First-principles data

1. Cd7ZnS8 in P3m1, on the lattice of Cd7ZnSe8: PBEsol average nearest-neighbour interatomic distance 2.591 Å, mean bond length between the S site and its 4 nearest neighbours 2.615 Å
2. hexagonal WO3 in P6/mmm, +3% shear strain between [11-20] and [1-100]: PBE average nearest-neighbour interatomic distance 1.916 Å, shortest center-to-vertex distance in the O coordination polyhedron 1.901 Å, longest O–neighbour distance in the first coordination sphere 1.941 Å
3. PbSbAsO6 in P312, +2% biaxial strain in the (0001) plane, other dimensions held: PBE average nearest-neighbour interatomic distance 1.999 Å, shortest center-to-vertex distance in the Pb coordination polyhedron 2.632 Å, longest Pb–neighbour distance in the first coordination sphere 2.632 Å
4. Zr3TiSnAl3 in Pm, on the lattice of Zr3TiGaAl3: PBE average nearest-neighbour interatomic distance 2.875 Å, mean bond length between the Sn site and its 12 nearest neighbours 3.024 Å
5. γ-In2S3 in P-3m1, +2% biaxial strain in the (0001) plane, other dimensions held: PBE+D3(BJ) average nearest-neighbour interatomic distance 2.604 Å, shortest center-to-vertex distance in the S coordination polyhedron 2.541 Å, longest S–neighbour distance in the first coordination sphere 2.858 Å
6. Ca2CrO4 in I4/mmm, +3% biaxial strain in the (001) plane, other dimensions held: PBE average nearest-neighbour interatomic distance 2.041 Å, shortest center-to-vertex distance in the Ca coordination polyhedron 2.302 Å, longest Ca–neighbour distance in the first coordination sphere 2.302 Å
7. InSb in Immm, -1.5% biaxial strain in the (100) plane, other dimensions held: PBEsol average nearest-neighbour interatomic distance 2.950 Å, shortest center-to-vertex distance in the Sb coordination polyhedron 2.950 Å, longest Sb–neighbour distance in the first coordination sphere 3.169 Å
8. Fe5Ni3 in C222, +2% biaxial strain in the (001) plane, other dimensions held: PBEsol average nearest-neighbour interatomic distance 2.453 Å, shortest center-to-vertex distance in the Ni coordination polyhedron 2.434 Å, longest Ni–neighbour distance in the first coordination sphere 2.546 Å
9. TaMoS4, sheet, -1.6% biaxial strain in its plane: PBEsol average nearest-neighbour interatomic distance 2.406 Å, thickness d from the bottommost to the topmost atom 3.149 Å, shortest center-to-vertex distance in the S coordination polyhedron 2.401 Å, longest S–neighbour distance in the first coordination sphere 2.438 Å
10. K2PdC2 in P-3m1, -2.25% biaxial strain in the (10-10) plane, other dimensions held: PBEsol average nearest-neighbour interatomic distance 2.064 Å, shortest center-to-vertex distance in the C coordination polyhedron 1.261 Å, longest C–neighbour distance in the first coordination sphere 1.261 Å
11. VMoO5 (vanadyl molybdate) in P4/n, +1.2% shear strain between [001] and [110]: r2SCAN average nearest-neighbour interatomic distance 1.724 Å, shortest center-to-vertex distance in the Mo coordination polyhedron 1.768 Å, longest Mo–neighbour distance in the first coordination sphere 1.768 Å
12. wurtzite AlN in P63mc, +2.4% uniaxial strain along [11-20], other dimensions held: PBEsol average nearest-neighbour interatomic distance 1.904 Å, shortest center-to-vertex distance in the N coordination polyhedron 1.904 Å, longest N–neighbour distance in the first coordination sphere 1.914 Å